Simulation summary

When vanadium (V, which isn't a vacancy) on Ti's site in anatase TiO2 [I41/amd] (charge -1, spin 1, about C2v symmetry, nucleus: Ti with 6 O at 1.93 to 2.01 Å, 3.0 Å from the atom with the most spin, mean of 2 alike) is calculated with DD-PBE0 on HSE06 geometries (remark: hardly checked against measurements for such a metal), the isotropic ⁴⁷Ti hyperfine coupling a is -2.09 MHz and the axial ⁴⁷Ti hyperfine coupling b (A∥ = a + 2b) is -0.13 MHz.
We ran PBEsol on r²SCAN+rVV10 geometries on a ferroelectric o-phase (Pca21) Hf0.5Zr0.5O2 (001) layer between two grounded O-terminated RuO2 (100) contacts (8 cation planes thick, ordered alloy, rutile RuO2 strained to fit the film, abrupt single-domain model, polarization counted from cubic fluorite, with 1/2 O removed and 1/2 N added for each outermost cation at its top interface, polarized toward the top interface) (remark: not checked against measurements; an electrode reconstructed; the film became distorted at an interface) and found that its out-of-plane electric field in the film (negative if it opposes the polarization) is -9.5 MV/cm.
We ran DD-PBE0 on HSE06 geometries on the F_O–Y_Zr pair in ordered Hf0.5Zr0.5O2 [#7] (polar orthorhombic phase, Hf and Zr in alternate (001) planes, charge +1, spin 1/2, on the O site with 1 Hf and 2 Zr at a mean 2.11 Å, about C1 symmetry, nucleus: Zr with 7 O at 1.99 to 2.27 Å, 3.11 Å from the atom with the most spin) (remark: a lower, rearranged state exists; the isotropic part lacks core polarization) and found that its axial ⁹¹Zr hyperfine coupling b (A∥ = a + 2b) is -0.32 MHz.
When the reaction O-H* + Sn(NEtMe)4 → O-Sn(NEtMe)3* + HNEtMe (first ligand exchange) on hydroxylated rutile SnO2(110), with 4.7 terminal OH and 4.7 bridging OH per nm² (1.29 nm² cell) is calculated with rev-vdW-DF2//r²SCAN+rVV10 (remark: r2SCAN+rVV10 missed its lab check on barriers; a barrierless path may exist; a lower path may exist; crowded by its periodic images; other bonds change too; sensitive to the slab's thickness), the activation barrier (from the adsorbed state) is 0.01 eV, the transition-state energy (relative to the separated reactants) is -0.96 eV and the reverse barrier (from the adsorbed products) is 0.80 eV.
We ran r²SCAN on HSE06 geometries on the Cl_C–Ti_Si pair in 4H-carborundum [#186] (4H polytype, charge +2, spin 1/2, on the quasi-cubic site of C and the quasi-cubic site of Si, about Cs symmetry, nucleus: C with 4 Si at 1.86 to 1.89 Å, 4.02 Å from the atom with the most spin, mean of 2 alike) (remark: in a test radical the isotropic part was over 25% off the all-electron value) and found that its isotropic ¹³C hyperfine coupling a is 17.5 MHz and its axial ¹³C hyperfine coupling b (A∥ = a + 2b) is 1.05 MHz.
We ran HSE06 on r²SCAN geometries on a Ga atom (bonded to 4 O; 3.97 Å from the defect) at interstitial H (charge +1; as a hydroxyl; nearest metals Ga at 2.4 Å, Zn at 2.7 Å, Ga at 2.8 Å, Zn at 2.8 Å and Ga at 3.4 Å) in amorphous Ga-Zn oxide (Ga:Zn = 1:1) (remark: such values missed their lab check; a learned potential made the glass) and found that its quadrupole coupling C_Q of ⁷¹Ga is -9.3 MHz.
We ran PBEsol with a finer k-mesh on r²SCAN+rVV10 geometries on a shorted thin-film capacitor of wurtzite-structured Al0.67Sc0.33N(0001) with Ti-terminated TiN(111) as top and bottom electrodes (8 cation planes thick, ordered alloy with zigzag chains of the rarer cation, rock-salt TiN strained to fit the film, abrupt single-domain model, polarized from bottom to top, with one N vacancy in the layer of cation plane 4 from the bottom, one per 55 Å², neutral cell) (remark: not checked against measurements; the electrode is strained by up to 5.6%) and found that its vacancy formation energy (relative to N2 at 0 K, uncorrected) is 4.42 eV.
We ran hybrid DFT (HSE06) on the Ga vacancy-H complex in the near-interface region of Al2O3 on As-terminated (001) In0.5Ga0.5As (5.4 Å into the In0.5Ga0.5As from interface 1, the upper As-terminated (001) face of In0.5Ga0.5As against Al2O3) (remark: one site in one model; shallow levels aren't counted; includes a wider rearrangement of the stack) and found that its stable charge with the Fermi level at the VBM of In0.5Ga0.5As is 2 e and its stable charge with the Fermi level at the CBM of In0.5Ga0.5As is -2 e.